First-principles data

Within r²SCAN+rVV10, Fr2InAmI6 (Fm-3m) is found to have a max. atomic-sphere spin moment ms of 6.38 μ_B.